Calculated properties

Compound, Space group, Functional, Remark, TlInSe2–TlGaSe2 mixing energy (I4/mcm endmembers as reference) [meV per atom]
Tl2InGaSe4, "I-42m, no. 121", LDA, doubtful: it includes the strain energy of another functional's geometry, 1.234